Calculated properties

Within LAK on r2SCAN geometries, an O atom (bonded to 2 In, 1 Ga and 1 Zn; 3.82 Å from the defect) at interstitial H (charge -1; as a hydroxyl; nearest metals Ga at 2.5 Å, In at 2.6 Å, Zn at 2.8 Å, Zn at 2.9 Å and In at 3.1 Å) in a-InGaZnO4 (remark: such values missed their lab check; a learned potential made the glass; it may ionize in a larger cell; metals trap two of the electrons, and in HSE06 such forms are almost never as stable as charge +1) is found to have an electric quadrupole coupling constant C_Q of the O-17 nucleus of -2.60 MHz.